DFT results

Mg₂HfSiO₆ (R3) | MACE-MPA-0 (machine-learned potential) | C44: 71.56 GPa | polycrystalline Poisson's ratio ν (Hill average): 0.253 | longitudinal sound velocity v_l (polycrystalline): 6.831 km s⁻¹ | polycrystalline transverse sound velocity: 3.928 km s⁻¹ | Debye characteristic temperature from elastic data: 597.6 K
ordered AlP₀.₅As₀.₅ (P3m1), under uniaxial strain of -1.6% in the [0001] direction | GW (G0W0 from PBE) | calculated lowest direct bandgap: 2.669 eV
ordered KTa₀.₅Nb₀.₅O₃ (Pm) | PET-MAD-S 1.6 (machine-learned potential) | atomic volume: 12.9 Å³ per atom
Mn₃Co₃GaGe (P4mm) | DFT-PBEsol | atomic volume: 11.5 Å³ per atom
ordered ZnS₀.₇₅Se₀.₂₅ (Pm) | DFT-PBEsol | static dielectric constant ε_0: 9.4
As₂Te₃, 2D form | CHGNet 0.3.0 (machine-learned potential) (remark: without LO-TO splitting) | highest optical phonon frequency at Γ: 193 1/cm
ordered Cd₀.₅Zn₀.₅Cl₂ (C2/m) | DFT-r2SCAN | calculated band-gap energy: 4.34 eV
GaAl₂ (I4/mmm), at a pressure of 4 GPa | DFT-PBE | atomic volume: 16.2 Å³ per atom
ordered NbWS₂.₅Te₀.₅Se (Pm), strained +3.38% in shear between [010] and [100] | rSCAN | density of states within about 0.4 eV of the Fermi energy: 0.316 states/eV per atom
MnCoPd₃Ni₃ (P4̄m2), under uniaxial strain of +2% in the [001] direction | SevenNet-l3i5 (machine-learned potential) | atomic volume: 13.0 Å³ per atom
Ti₄In₂CN (P3̄m1) | DFT-PBE | density of states within about 0.2 eV of the Fermi energy: 0.400 states/eV per atom
VN (P63/mmc) | PET-OMat-S (machine-learned potential) | E − E(WC-type): 133.4 meV per atom
ordered GaP₀.₆As₀.₄ (R3m) | DFT-PBEsol | a-axis length: 3.907 Å | unit cell dimension c: 47.85 Å | D_calc: 4.658 g/cm³ | average nearest-neighbor distance ⟨d_NN⟩: 2.376 Å | shortest P–neighbor distance in the first coordination shell: 2.353 Å | maximum distance from P to its first-shell neighbors: 2.380 Å
Mg4Hg3O7 (R-3m) | SevenNet-l3i5 (machine-learned potential) | atomic volume: 11.8 Å³ per atom
HfMoTe₄ (Pm), using the TiMoTe₄ cell parameters | rev-vdW-DF2 | density of states within about 0.4 eV of the Fermi energy: 0.579 states/eV per atom
RhPtAl₂ (C2/m) | DFT-PBEsol | formation energy: -0.76 eV per atom